{"formula": "Ag16Al8ReB7Se32", "sg": "P-4", "xc": "HSEsol", "energy of formation [eV/atom]": -0.41}
{"formula": "SrO2·8H2O", "sg": "P2/c, monoclinic", "xc": "DFT-r2SCAN", "volume [Å³/atom]": 8.1}
{"formula": "O2 Os2 Ti5", "sg": "P4/mmm, tetragonal", "xc": "DFT-r2SCAN", "shear modulus [GPa]": 138, "Young's modulus [GPa]": 345}
{"formula": "LaAlN2", "sg": "Pnma", "xc": "DFT-r2SCAN", "bulk modulus [GPa]": 132}
{"formula": "layered monoclinic GeSe2(001) slab", "xc": "r2SCAN+rVV10", "semilocal electron affinity [eV]": 4.05, "semilocal ionisation energy [eV]": 5.88}
{"formula": "Sr2Ho3Ir4Si10", "sg": "P4/mbm", "xc": "DFT-r2SCAN", "energy of formation [eV/atom]": -0.83}
{"formula": "Ca3 O6 Te1", "sg": "Ia-3, cubic", "case": "spin polarisation off", "xc": "r2SCAN+rVV10", "energy of formation [eV/atom]": -2.60}
{"formula": "Pr6OsBr10", "sg": "P-1", "case": "(001) surface", "xc": "band alignment (HSE06, as a correction to r2SCAN+rVV10)", "remark": "4f levels left out", "limiting barrier from GaAs by HSE06 [eV]": -1.04, "barrier for holes from GaAs by HSE06 at the most stable face [eV]": -1.04, "barrier for electrons from GaAs by HSE06 at the most stable face [eV]": 0.07}
{"formula": "Ba2LaAlO5", "sg": "Fmmm", "case": "(111) surface", "xc": "r2SCAN+rVV10", "remark": "the crystal distorts in a learned potential", "semilocal ionisation energy [eV]": 4.36, "semilocal electron affinity [eV]": 1.05}
{"formula": "O7 P2 Th1", "sg": "P1, triclinic", "xc": "DFT-r2SCAN", "theoretical band gap [eV]": 5.91}
{"formula": "Ba1 Cu1 Si1(20-23) slab", "sg": "P6_3/mmc, hexagonal", "xc": "DFT-r2SCAN", "surface energy [J/m2]": 0.73}
{"formula": "Ag12 Cd12 Ga11 Gd1 Te36", "sg": "Cm, monoclinic", "xc": "r2SCAN+rVV10", "remark": "the magnetic order is undecided", "largest atomic moment [μB]": 7.04, "magnetisation [T]": 0.04, "lead of parallel spins over the best other order [meV per magnetic atom]": 0.0}